Simulation summary

## [Bi(NO₃)₂(H₂O)₄]⁺(aq), distorted dodecahedral, singlet, ligand bound by 4 O; ligand, in any protonation state: nitrate
B3LYP-D4/C-PCM with no outer waters results
highest harmonic vibrational frequency: 3806 1/cm

## aqueous [CuBr2(H2O)3], square pyramidal, doublet
B3LYP-D4/C-PCM with no outer waters results
highest harmonic vibrational frequency: 3836 1/cm

## aqueous-phase [Fe(C₂H₄NO₂)₃], distorted octahedral, sextet, ligand bound by 3 amine N and 3 carboxyl O; ligand, in any protonation state: glycinate
B3LYP-D4/C-PCM with no outer waters results
highest harmonic vibrational frequency: 3550 1/cm

## aqueous [Pb(CH2N5)(OH)(H2O)3], roughly square pyramidal, singlet, ligand bound by 1 ring N; ligand, in any protonation state: 5-aminotetrazolate
B3LYP-D4/C-PCM with no outer waters results
highest harmonic vibrational frequency: 3841 1/cm

## aqueous [Ba(H2O)9]²⁺, tricapped trigonal prismatic, singlet
B3LYP-D4/C-PCM with no outer waters results
highest harmonic vibrational frequency: 3852 1/cm

## [Hf(C₆H₅O₃)(OH)(H₂O)₄]²⁺ in aqueous solution, pentagonal bipyramidal, singlet, ligand bound by 1 carbonyl O and 1 phenolic O; ligand, in any protonation state: maltolate
B3LYP-D4/C-PCM with no outer waters results
highest harmonic vibrational frequency: 3904 1/cm

## [TiCl₄(H₂O)₂]⁻ dissolved in water, octahedral, S = 1/2
B3LYP-D4/C-PCM with no outer waters results
highest harmonic vibrational frequency: 3817 1/cm

## aqueous-phase [WO(C₃H₂O₄)(OH)(H₂O)₂], distorted octahedral, doublet, ligand bound by 2 carboxyl O; ligand, in any protonation state: malonate
B3LYP-D4/C-PCM with no outer waters results
highest harmonic vibrational frequency: 3824 1/cm

## aqueous [Zn(C6H12NO4)(H2O)2]⁺, distorted octahedral, singlet, ligand bound by 2 alcohol OH, 1 amine N and 1 carboxyl O, protonated at coordinated alcohol O ×2; ligand, in any protonation state: bicinate
B3LYP-D4/C-PCM with no outer waters results
highest harmonic vibrational frequency: 3828 1/cm

## [VO(NO₃)(H₂O)₄]⁺(aq), distorted octahedral, doublet, ligand bound by 1 O; ligand, in any protonation state: nitrate
B3LYP-D4/C-PCM with no outer waters results
highest harmonic vibrational frequency: 3834 1/cm

## aqueous [Mn(C3H3O4)(H2O)4]⁺, octahedral, sextet, ligand bound by 2 carboxyl O, protonated at carboxyl O; ligand, in any protonation state: malonate
B3LYP-D4/C-PCM with no outer waters results
highest harmonic vibrational frequency: 3833 1/cm

## aqueous-phase [Fe(H₃SiO₄)(OH)(H₂O)₄], octahedral, quintet, ligand bound by 1 O, protonated at O ×3; ligand, in any protonation state: silicate
B3LYP-D4/C-PCM with no outer waters results
highest harmonic vibrational frequency: 3835 1/cm

## aqueous [AgBr(H2O)2], distorted T-shaped, singlet
B3LYP-D4/C-PCM with no outer waters results
highest harmonic vibrational frequency: 3840 1/cm

## aqueous [Ru(C10H12N2O8)(OH)]²⁻, octahedral, doublet, ligand bound by 2 amine N and 3 carboxyl O; ligand, in any protonation state: ethylenediaminetetraacetate
B3LYP-D4/C-PCM with no outer waters results
highest harmonic vibrational frequency: 3764 1/cm

## [TaO(C₆H₅O₇)(OH)₂]2− in water, distorted octahedral, singlet, ligand bound by 1 alcohol O and 2 carboxyl O, protonated at carboxyl O; ligand, in any protonation state: citrate
B3LYP-D4/C-PCM with no outer waters results
highest harmonic vibrational frequency: 3810 1/cm

## [Sr(C₂O₄)(OH)(H₂O)₅]⁻ dissolved in water, distorted dodecahedral, singlet, ligand bound by 2 carboxyl O; ligand, in any protonation state: oxalate
B3LYP-D4/C-PCM with no outer waters results
highest harmonic vibrational frequency: 3848 1/cm